Computed values

Ni(dmap)2 adsorbed on Ni/Si-terminated NiSi(111) precovered with 1.3 dmap per nm², 1.54 nm² cell, dmap: 1-dimethylamino-2-propoxide by optB88-vdW//rev-vdW-DF2 (remark: the same calculation in rev-vdW-DF2 missed its lab check on clean surfaces) -> adsorption energy (negative if bound) -4.67 eV
HNMe2 adsorbed on bare monoclinic ZrO2(001), coverage 0.93 per nm², intact by HSE06-D3//r2SCAN+rVV10 (remark: the surface is metastable, as it has a lower form) -> adsorption energy (negative if bound) -1.62 eV
SiH2Cl2 on Si-terminated MnP-type RhSi(011) (cell axes b < a < c) pre-covered with 20.2 Rh/nm², supercell area of 1.58 nm² by r2SCAN+rVV10//rev-vdW-DF2 (remark: the same calculation in rev-vdW-DF2 missed its lab check on clean surfaces; an adsorbed state may be short-lived; it may split as it lands) -> adsorption energy (negative if bound) -1.12 eV
W(CO)6 on bare tetragonal rutile SnO2(110), molecular adsorption, coverage 0.78 nm⁻² by rev-vdW-DF2//r2SCAN+rVV10 (remark: not checked against measurements; depends on the slab's thickness) -> adsorption energy (negative if bound) -0.79 eV